Task: estimate the HSE06 on r2SCAN geometries result for a Zn atom (neighbours O at 1.81, 1.86 and 2.03 Å; nearest metal In at 3.13 Å; 2.93 Å from the defect) at an O vacancy (charge +2; the missing O was bonded to 2 In, 1 Ga and 1 Zn; nearest metals Ga at 2.1 Å, In at 2.2 Å, In at 2.7 Å, Zn at 2.9 Å and Ga at 3.1 Å) in amorphous InGaZnO4 of low density (4.75 g/cm³) (remark: such values missed their lab check; a learned potential made the glass; includes a lasting rearrangement of the glass; the sign means little, as η is near 1).
Answer: ⁶⁷Zn quadrupole coupling constant (C_Q) -49.9 MHz and quadrupolar asymmetry 0.97